Compound; Space group; Theory; E_f [eV per atom]
Be2CdPbSe4; I-4, tetragonal; r2SCAN+rVV10+SOC; -0.65
Y2ZnSi2; Immm, orthorhombic; PET-MAD-S 1.6 (machine-learned potential); -0.73
Ba2SrZn2; P-3m1, trigonal; vdW-DF3-opt2; -0.13
Hf2Ge2SeS; P4mm; N12; -1.03